DFT results

| Formula | Space group | Theory | Vibrational frequency with the highest IR intensity [1/cm] | IR intensity of the most intense mode [km/mol] | Total intensity of the IR-active modes [km/mol] | Maximum polar LO phonon wavenumber [1/cm] |
|---|---|---|---|---|---|---|
| PtMn<sub>2</sub>Ba<sub>3</sub>O<sub>9</sub> | R-3m | r²SCAN+U and HSE06 | 516 | 4223 | 14783 | 737 |
| dysprosium aluminate (DyAlO<sub>3</sub>) | Pnma | DFT (r2SCAN) | 445 | 755 | 4118 | 759 |
| Ba<sub>2</sub>GeTe<sub>2</sub>F<sub>2</sub> | P-4m2 | r²SCAN+rVV10 and r²SCAN | 253 | 656 | 2146 | 322 |
| BiOS | I4/mmm | r²SCAN+rVV10 and r²SCAN | 98 | 1215 | 3178 | 510 |
| Na<sub>2</sub>Al<sub>2</sub>Si<sub>3</sub>O<sub>10</sub>·2H<sub>2</sub>O | Fdd2 | DFT (r2SCAN) | 975 | 1579 | 14981 | 3703 |
| Al<sub>3</sub>Na<sub>4</sub>Ge<sub>3</sub>O<sub>12</sub>Br sodalite | - | DFT (r2SCAN) | 849 | 6702 | 11140 | 932 |
| Ga<sub>2</sub>ZnTeSe<sub>3</sub> | P1 | r²SCAN+rVV10 and r²SCAN | 231 | 211 | 1307 | 268 |
| Sn<sub>4</sub>Se<sub>3</sub>S | Pm | r²SCAN+rVV10 and r²SCAN | 122 | 1051 | 3873 | 272 |
| Na2HPO3·5H2O | Pmn21 | r²SCAN+rVV10 and r²SCAN | 3460 | 2608 | 17556 | 3603 |
| LiAlMo2O8 | P-1 | DFT (r2SCAN) | 688 | 1704 | 9934 | 1031 |
| monoclinic YKRb<sub>2</sub>F<sub>6</sub> | - | DFT (r2SCAN) | 388 | 372 | 1927 | 461 |
| Ag<sub>2</sub>Ba<sub>2</sub>SeSF<sub>2</sub> | P4mm | DFT (r2SCAN) | 203 | 510 | 2088 | 345 |
| calcium antimonide (Ca<sub>3</sub>Sb<sub>2</sub>) | Pnma | r²SCAN+rVV10 and r²SCAN | 164 | 423 | 1514 | 227 |
| Bi<sub>2</sub>La<sub>4</sub>O<sub>9</sub> | P1 | DFT (r2SCAN) | 292 | 1600 | 13524 | 604 |
| GaYBa<sub>2</sub>Te<sub>5</sub> | Cmc2<sub>1</sub> | r²SCAN+rVV10 and r²SCAN | 136 | 416 | 1643 | 233 |
| laurionite-type strontium hydroxide iodide | - | DFT (r2SCAN) | 551 | 366 | 1296 | 3773 |